DFT results

Compound & Theory & Remark & Areal ballistic conductance for transport normal to the (0001) plane [×10¹⁵ S/m²] & Areal ballistic conductance for transport normal to the (10$\bar{1}$0) plane [×10¹⁵ S/m²] & Areal ballistic conductance for transport normal to the (11$\bar{2}$0) plane [×10¹⁵ S/m²] & Areal ballistic conductance for transport normal to the (10$\bar{1}$1) plane [×10¹⁵ S/m²] & Mean ballistic G/A, averaged over all planes [×10¹⁵ S/m²] \\
\hline
Ti$_{2}$InC MAX phase & GGA-PBEsol & not checked against measurements & 0.155 & 0.469 & 0.441 & 0.463 & 0.381 \\